zinc-blende BP [F-43m, #216], tin substitutional on phosphorus, defect charge -1, concentration 1e20 cm⁻³, carrier-phonon scattering not included by PBEsol (partly with r²SCAN force constants) + T-matrix and Boltzmann transport (remark: the same calculation in r2SCAN missed its lab check on dopants that give free carriers) => lattice thermal conductivity at 200 K 225 W/(m K), lattice thermal conductivity at 400 K 117 W/(m K), lattice thermal conductivity at 600 K 84.3 W/(m K)
Mg1 O1 [Fm-3m, #225], potassium substitutional on magnesium, defect charge -1, concentration 1e20 cm⁻³, carrier-phonon scattering not included by PBEsol (partly with r²SCAN force constants) + T-matrix and Boltzmann transport (remark: the same calculation in r2SCAN missed its lab check on dopants that give free carriers; the defect's scattering is probably a little low) => lattice thermal conductivity at 200 K 64.4 W/(m K), lattice thermal conductivity at 400 K 32.4 W/(m K), lattice thermal conductivity at 600 K 21.2 W/(m K)
bixbyite In2O3 [Ia-3, #206], iron substitutional on indium, S6-symmetric In site, charge +2, 3 unpaired electrons, no free-carrier scattering, 1e20 defects/cm³ by PBEsol (partly with r²SCAN force constants) + T-matrix and Boltzmann transport (remark: the same calculation in r2SCAN missed its lab check on dopants that give free carriers; the defect's scattering is probably a little low; leaves out scattering by the defect's spin or reorientation; the change in the bonds probably reaches beyond the atoms calculated) => lattice thermal conductivity at 200 K 18.1 W/(m K), lattice thermal conductivity at 400 K 8.40 W/(m K), lattice thermal conductivity at 600 K 5.73 W/(m K)
diamond-cubic Ge, magnesium in an interstitial position, defect charge +2, concentration 1e20 cm⁻³, carrier-phonon scattering not included by PBEsol (partly with r²SCAN force constants) + T-matrix and Boltzmann transport (remark: the same calculation in r2SCAN missed its lab check on dopants that give free carriers; the host's gap nearly or wholly closes in this functional) => lattice thermal conductivity at 200 K 62.5 W/(m K), lattice thermal conductivity at 400 K 30.8 W/(m K), lattice thermal conductivity at 600 K 20.0 W/(m K)
ZnInGaO4 [R3m], Hf on Zn's site, ordered model, charge +2, no free-carrier scattering, 1e20 defects/cm³, averaged over directions by PBEsol (partly with r²SCAN force constants) + T-matrix and Boltzmann transport (remark: the same calculation in r2SCAN missed its lab check on dopants that give free carriers; the defect's scattering is probably a little low; the real, disordered material conducts heat much less well) => lattice thermal conductivity at 200 K 28.9 W/(m K), lattice thermal conductivity at 400 K 13.5 W/(m K), lattice thermal conductivity at 600 K 8.86 W/(m K)
zinc-blende InP [F-43m], B on P's site, charge -2, no free-carrier scattering, 1e20 defects/cm³ by PBEsol (partly with r²SCAN force constants) + T-matrix and Boltzmann transport (remark: the same calculation in r2SCAN missed its lab check on dopants that give free carriers; the defect's scattering is probably a little low) => lattice thermal conductivity at 200 K 47.1 W/(m K), lattice thermal conductivity at 400 K 23.2 W/(m K), lattice thermal conductivity at 600 K 14.6 W/(m K)
alpha-GaN, ruthenium substitutional on gallium, defect charge +1, conc. 1E20 cm-3, w/o free-carrier scattering, directional avg. by r²SCAN + T-matrix and Boltzmann transport (remark: this method missed its lab check on dopants that give free carriers; the defect's scattering is probably a little low) => lattice thermal conductivity at 200 K 213 W/(m K), lattice thermal conductivity at 400 K 109 W/(m K), lattice thermal conductivity at 600 K 75.8 W/(m K)
3C-SiC, bismuth substitutional on carbon, defect charge +1, concentration 1e20 cm⁻³, carrier-phonon scattering not included by HSE06 (partly with r²SCAN force constants) + T-matrix and Boltzmann transport (remark: the same calculation in r2SCAN missed its lab check on dopants that give free carriers; the defect's scattering is probably a little low) => lattice thermal conductivity at 200 K 177 W/(m K), lattice thermal conductivity at 400 K 132 W/(m K), lattice thermal conductivity at 600 K 104 W/(m K)
wurtzite AlN [P63mc, #186], vacant N lattice site, defect charge +1, conc. 1E20 cm-3, w/o free-carrier scattering, directional avg. by r²SCAN + T-matrix and Boltzmann transport (remark: this method missed its lab check on dopants that give free carriers; the defect's scattering is probably a little low; a lower structure may have been missed; this charge state may not be the stable one) => lattice thermal conductivity at 200 K 295 W/(m K), lattice thermal conductivity at 400 K 137 W/(m K), lattice thermal conductivity at 600 K 93.3 W/(m K)
monoclinic ZrO2 [P21/c], N on O's site, threefold O site, charge -1, no free-carrier scattering, 1e20 defects/cm³, averaged over directions by r²SCAN + T-matrix and Boltzmann transport (remark: this method missed its lab check on dopants that give free carriers; the defect's scattering is probably a little low; the host's anharmonic force constants fit less well than usual) => lattice thermal conductivity at 200 K 16.9 W/(m K), lattice thermal conductivity at 400 K 7.85 W/(m K), lattice thermal conductivity at 600 K 5.39 W/(m K)
α-Al2O3 [R-3c, #167], cerium substitutional on aluminum, defect charge +1, conc. 1E20 cm-3, w/o free-carrier scattering, directional avg. by r²SCAN + T-matrix and Boltzmann transport (remark: this method missed its lab check on dopants that give free carriers; the defect's scattering is probably a little low; may not be converged in the phonon mesh) => lattice thermal conductivity at 200 K 39.0 W/(m K), lattice thermal conductivity at 400 K 19.8 W/(m K), lattice thermal conductivity at 600 K 13.9 W/(m K)
AlSb [F-43m], H on Sb's site, charge -2, H relaxed off the site, like an interstitial beside a vacancy, no free-carrier scattering, 1e20 defects/cm³ by r²SCAN + T-matrix and Boltzmann transport (remark: this method missed its lab check on dopants that give free carriers; the defect's scattering is probably a little low; rough, as an atom is too loosely held to be harmonic) => lattice thermal conductivity at 200 K 9.79 W/(m K), lattice thermal conductivity at 400 K 7.33 W/(m K), lattice thermal conductivity at 600 K 5.99 W/(m K)
diamond cubic Si [Fd-3m], O on Si's site, charge -1, 1 unpaired electron, O relaxed off the site, like an interstitial beside a vacancy, no free-carrier scattering, 1e20 defects/cm³ by r²SCAN + T-matrix and Boltzmann transport (remark: this method missed its lab check on dopants that give free carriers; leaves out scattering by the defect's spin or reorientation) => lattice thermal conductivity at 200 K 90.2 W/(m K), lattice thermal conductivity at 400 K 51.0 W/(m K), lattice thermal conductivity at 600 K 37.1 W/(m K)
α-Ga2O3 [R-3c, #167], magnesium substitutional on gallium, defect charge -1, conc. 1E20 cm-3, w/o free-carrier scattering, directional avg. by HSE06 (partly with r²SCAN force constants) + T-matrix and Boltzmann transport (remark: the same calculation in r2SCAN missed its lab check on dopants that give free carriers; the defect's scattering is probably a little low) => lattice thermal conductivity at 200 K 23.8 W/(m K), lattice thermal conductivity at 400 K 10.3 W/(m K), lattice thermal conductivity at 600 K 6.80 W/(m K)
cubic GaAs, carbon substitutional on gallium, defect charge +1, concentration 1e20 cm⁻³, carrier-phonon scattering not included by PBEsol (partly with r²SCAN force constants) + T-matrix and Boltzmann transport (remark: the same calculation in r2SCAN missed its lab check on dopants that give free carriers; the defect's scattering is probably a little low) => lattice thermal conductivity at 200 K 38.2 W/(m K), lattice thermal conductivity at 400 K 19.8 W/(m K), lattice thermal conductivity at 600 K 13.2 W/(m K)
diamond (C), substitutional boron impurity, charge 0, 1 unpaired e⁻, defect conc. 1E20/cm³ by PBEsol (partly with r²SCAN force constants) + T-matrix and Boltzmann transport (remark: the same calculation in r2SCAN missed its lab check; leaves out scattering by the defect's spin or reorientation; the change in the bonds probably reaches beyond the atoms calculated; rough, as its electronic state depends on the k-points; the force constants are rough; sensitive to a small gap between the defect's levels) => lattice thermal conductivity at 200 K 2350 W/(m K), lattice thermal conductivity at 400 K 940 W/(m K), lattice thermal conductivity at 600 K 671 W/(m K)